compound, symmetry, functional, result
TeO3, R-3c, "the study of doping limits (r2SCAN+rVV10, against HSE06's band edges)", n-type Fermi-level pinning position below the conduction band edge -2.08 eV; p-type Fermi-level pinning energy above the valence-band maximum 1.14 eV
Mg2HgS3, Cc, "the study of doping limits (r2SCAN+rVV10, against HSE06's band edges)", n-type Fermi-level pinning position below the conduction band edge 0.11 eV; p-type Fermi-level pinning energy above the valence-band maximum 0.49 eV
SrAl2Sb2O7, R-3, "the study of doping limits (r2SCAN, against HSE06's band edges)", n-type Fermi-level pinning position below the conduction band edge 0.55 eV
alpha-Ga2O3, R-3c, "the study of doping limits (r2SCAN, against HSE06's band edges)", n-type Fermi-level pinning position below the conduction band edge -0.33 eV; p-type Fermi-level pinning energy above the valence-band maximum 1.12 eV
smithsonite (zinc carbonate), -, "the study of doping limits (r2SCAN, against HSE06's band edges)", n-type Fermi-level pinning position below the conduction band edge 1.74 eV; p-type Fermi-level pinning energy above the valence-band maximum 0.73 eV
CaAgPO4, Cmcm, "the study of doping limits (r2SCAN, against HSE06's band edges)", n-type Fermi-level pinning position below the conduction band edge 2.18 eV; p-type Fermi-level pinning energy above the valence-band maximum 0.55 eV
HgZnGe2As4, I-4, "the study of doping limits (r2SCAN, against HSE06's band edges)", n-type Fermi-level pinning position below the conduction band edge -0.43 eV; p-type Fermi-level pinning energy above the valence-band maximum -0.01 eV
CdBe4Te5, I-4m2, "the study of doping limits (r2SCAN, against HSE06's band edges)", n-type Fermi-level pinning position below the conduction band edge 1.03 eV
ferroelectric lithium tantalate, R3c, "the study of doping limits (r2SCAN, against HSE06's band edges)", n-type Fermi-level pinning position below the conduction band edge 0.33 eV; p-type Fermi-level pinning energy above the valence-band maximum 2.07 eV
rhombohedral Al4C3, R-3m, "the study of doping limits (r2SCAN, against HSE06's band edges)", n-type Fermi-level pinning position below the conduction band edge -0.32 eV; p-type Fermi-level pinning energy above the valence-band maximum 0.00 eV; doping limit (lesser of n-type and p-type) -0.32 eV
ilmenite-type magnesium metastannate, -, "the study of doping limits (r2SCAN, against HSE06's band edges)", n-type Fermi-level pinning position below the conduction band edge 0.12 eV; p-type Fermi-level pinning energy above the valence-band maximum 2.02 eV; doping limit (lesser of n-type and p-type) 0.12 eV
Rb2Se3, Cmc21, "the study of doping limits (r2SCAN+rVV10, against HSE06's band edges)", n-type Fermi-level pinning position below the conduction band edge -0.31 eV; p-type Fermi-level pinning energy above the valence-band maximum -0.54 eV
zinc aluminate spinel, Fd-3m, "the study of doping limits (r2SCAN, against HSE06's band edges)", n-type Fermi-level pinning position below the conduction band edge 0.60 eV; p-type Fermi-level pinning energy above the valence-band maximum 1.81 eV
Ag2InGaSe4, I-4, "the study of doping limits (r2SCAN, against HSE06's band edges)", n-type Fermi-level pinning position below the conduction band edge -0.032 eV; p-type Fermi-level pinning energy above the valence-band maximum -0.03 eV
GeAs4Se8, F-43m, "the study of doping limits (r2SCAN+rVV10, against HSE06's band edges)", n-type Fermi-level pinning position below the conduction band edge 0.15 eV; p-type Fermi-level pinning energy above the valence-band maximum -0.02 eV; doping limit (lesser of n-type and p-type) -0.02 eV
Er2ZnS4, Pnma, "the study of doping limits (r2SCAN+rVV10, against HSE06's band edges)", n-type Fermi-level pinning position below the conduction band edge 0.38 eV; p-type Fermi-level pinning energy above the valence-band maximum 0.42 eV